Computed values

formula; symmetry; case; method; result
ZrReSi; P31m; Hf incorporated on the Zr sublattice, substituted fraction x = 1/9; r²SCAN; "unit-cell edge length a 6.971 angstrom; lattice parameter c 3.415 angstrom; average bond length at the dopant site (11 nearest neighbors) 2.862 angstrom; volume change per atom -0.251 %"
ZrTi₅N₆; C2/m; (010) slab, slab thickness = 13.7 Å; PBE; "average distance from each atom to its closest neighbor 2.074 angstrom; distance between the top and bottom atomic planes of the slab 12.16 angstrom; shortest interatomic distance 2.006 angstrom"
Zn₅S₄Se; Cm; Au incorporated on the Zn sublattice (site 4 of 5), substituted fraction x = 1/15; PET-OMat-S (machine-learned potential); substitution energy 2.32 eV
ZnGeSb₂; P4̄m2; -; rev-vdW-DF2; D(E) averaged from about 0.2 eV below to about 0.2 eV above E_F 0.436 states/eV per atom